Computed values

Calculations on NdMoN<sub>3</sub> in Pna2<sub>1</sub>, No. 33 with hybrid DFT (HSE06) (remark: 4f levels left out) yield a calculated E<sub>g</sub>^dir of 1.91 eV.
With hybrid DFT (HSE06), we obtain for Na2InAlSn4 in P21 a calculated E<sub>g</sub>^dir of 1.02 eV.
With hybrid DFT (HSE06), we obtain for BaMg<sub>2</sub>N<sub>2</sub> in P-3m1, No. 164 a calculated E<sub>g</sub>^dir of 2.35 eV, a ρ<sub>calc</sub> of 4.55 g cm⁻³ and an E<sub>hull</sub> (compound itself excluded from the hull) of 89 meV per atom.
With PBE0, we obtain for SrClF<sub>3</sub> in P-6m2, No. 187 a calculated E<sub>g</sub>^dir of 5.88 eV, a calculated E<sub>g</sub>^SOC of 5.79 eV, a ρ<sub>calc</sub> of 3.10 g cm⁻³ and an E<sub>hull</sub> (compound itself excluded from the hull) of 93 meV per atom.
Calculations on BiCrO3 in P-1 with r2SCAN+U yield a calculated E<sub>g</sub>^dir of 2.52 eV.
Calculations on BaPdP<sub>2</sub>O<sub>7</sub> in C2/m, No. 12 with hybrid DFT (HSE06) yield a calculated E<sub>g</sub>^dir of 3.62 eV and a calculated E<sub>g</sub>^SOC of 3.55 eV.
Calculations on CuSiB<sub>6</sub> in Cmce, No. 64 with hybrid DFT (HSE06) yield a calculated E<sub>g</sub>^dir of 2.04 eV, a ρ<sub>calc</sub> of 3.67 g cm⁻³ and an E<sub>hull</sub> (compound itself excluded from the hull) of 36 meV per atom.
With r2SCANh, we obtain for dreyerite (bismuth vanadate) a calculated E<sub>g</sub>^dir of 3.60 eV, a ρ<sub>calc</sub> of 6.31 g cm⁻³ and an E<sub>hull</sub> (compound itself excluded from the hull) of -61 meV per atom. As measured, BiVO4 (I41/amd) has a density of 6.25 g/cm³ (dreyerite, X-ray).